Calculated properties

gaseous HOCH2CH2OH, name: ethylene glycol | binary-encounter-Bethe (BEB) theory on G0W0 levels//ωB97X-D3(BJ) (remark: not checked against measurements) | electron collisional ionisation rate coefficient in a Maxwellian plasma with kT_e = 2 eV: 1.2e-16 m³/s | electron collisional ionisation rate coefficient in a Maxwellian plasma with kT_e = 3 eV: 1.2e-15 m³/s | electron collisional ionisation rate coefficient in a Maxwellian plasma with kT_e = 5 eV: 9.2e-15 m³/s | electron collisional ionisation rate coefficient in a Maxwellian plasma with kT_e = 10 eV: 5.5e-14 m³/s
gaseous SbCl3(thf), name: trichloro(tetrahydrofuran)antimony | binary-encounter-Bethe (BEB) theory on Hartree-Fock orbitals with an ωB97M-V threshold (remark: not checked against measurements) | electron collisional ionisation rate coefficient in a Maxwellian plasma with kT_e = 2 eV: 4e-16 m³/s | electron collisional ionisation rate coefficient in a Maxwellian plasma with kT_e = 3 eV: 3.8e-15 m³/s | electron collisional ionisation rate coefficient in a Maxwellian plasma with kT_e = 5 eV: 2.8e-14 m³/s | electron collisional ionisation rate coefficient in a Maxwellian plasma with kT_e = 10 eV: 1.6e-13 m³/s
gaseous SbH2(OtBu), name: (tert-butoxo)dihydridoantimony | binary-encounter-Bethe (BEB) theory on Hartree-Fock orbitals with an ωB97M-V threshold (remark: not checked against measurements) | electron collisional ionisation rate coefficient in a Maxwellian plasma with kT_e = 2 eV: 3.9e-16 m³/s | electron collisional ionisation rate coefficient in a Maxwellian plasma with kT_e = 3 eV: 3.2e-15 m³/s | electron collisional ionisation rate coefficient in a Maxwellian plasma with kT_e = 5 eV: 2.1e-14 m³/s | electron collisional ionisation rate coefficient in a Maxwellian plasma with kT_e = 10 eV: 1.1e-13 m³/s
gaseous WCl5(C2H4), name: pentachloro(ethylene)tungsten | binary-encounter-Bethe (BEB) theory on G0W0 levels//ωB97X-D3(BJ) (remark: not checked against measurements) | electron collisional ionisation rate coefficient in a Maxwellian plasma with kT_e = 2 eV: 6.5e-16 m³/s | electron collisional ionisation rate coefficient in a Maxwellian plasma with kT_e = 3 eV: 5.7e-15 m³/s | electron collisional ionisation rate coefficient in a Maxwellian plasma with kT_e = 5 eV: 3.9e-14 m³/s | electron collisional ionisation rate coefficient in a Maxwellian plasma with kT_e = 10 eV: 2e-13 m³/s
gaseous GeMe3(tBu), name: (tert-butyl)trimethylgermane | binary-encounter-Bethe (BEB) theory on G0W0 levels//ωB97X-D3(BJ) (remark: not checked against measurements) | electron collisional ionisation rate coefficient in a Maxwellian plasma with kT_e = 2 eV: 5.7e-16 m³/s | electron collisional ionisation rate coefficient in a Maxwellian plasma with kT_e = 3 eV: 4.9e-15 m³/s | electron collisional ionisation rate coefficient in a Maxwellian plasma with kT_e = 5 eV: 3.4e-14 m³/s | electron collisional ionisation rate coefficient in a Maxwellian plasma with kT_e = 10 eV: 1.8e-13 m³/s
gaseous Zn(NiPr2), name: (diisopropylamido)zinc | binary-encounter-Bethe (BEB) theory on Hartree-Fock orbitals with an ωB97M-V threshold (remark: not checked against measurements) | electron collisional ionisation rate coefficient in a Maxwellian plasma with kT_e = 2 eV: 1.1e-15 m³/s | electron collisional ionisation rate coefficient in a Maxwellian plasma with kT_e = 3 eV: 6.1e-15 m³/s
gaseous MgI, name: magnesium monoiodide | binary-encounter-Bethe (BEB) theory on G0W0 levels//ωB97X-D3(BJ) (remark: not checked against measurements) | electron collisional ionisation rate coefficient in a Maxwellian plasma with kT_e = 2 eV: 1.1e-15 m³/s | electron collisional ionisation rate coefficient in a Maxwellian plasma with kT_e = 3 eV: 6.5e-15 m³/s | electron collisional ionisation rate coefficient in a Maxwellian plasma with kT_e = 5 eV: 2.9e-14 m³/s | electron collisional ionisation rate coefficient in a Maxwellian plasma with kT_e = 10 eV: 1.1e-13 m³/s
gaseous WBr, name: tungsten monobromide | binary-encounter-Bethe (BEB) theory on G0W0 levels//ωB97X-D3(BJ) (remark: not checked against measurements) | electron collisional ionisation rate coefficient in a Maxwellian plasma with kT_e = 2 eV: 1e-15 m³/s | electron collisional ionisation rate coefficient in a Maxwellian plasma with kT_e = 3 eV: 6e-15 m³/s | electron collisional ionisation rate coefficient in a Maxwellian plasma with kT_e = 5 eV: 2.9e-14 m³/s | electron collisional ionisation rate coefficient in a Maxwellian plasma with kT_e = 10 eV: 1.1e-13 m³/s